Al2Cl5F, freestanding sheet; DFT-LDA (remark: doubtful: the cell and its end members may not have kept one structure); energy of mixing from AlCl3 and AlF3 as such sheets 17.25 meV/atom